DFT results

outward migration of fluorine at the Si-terminated (112) face of tetragonal MoSi2, 8 F* per cell, areal density 9.7 nm⁻², weakest-binding F emerging from its minimum-energy site ≤ 2.15 Å deep to its minimum-energy surface site, other F* staying adsorbed by rev-vdW-DF2 (remark: not checked against measurements; a whole plane shifted sideways, so it may depend on the slab's size; a lower route may have been missed; rough, as the saddle is mainly a motion of other atoms) → zero-point vibrational energy (ZPVE) correction to the barrier height -0.02 eV, pre-exp. factor (300 °C) 7e+12 s⁻¹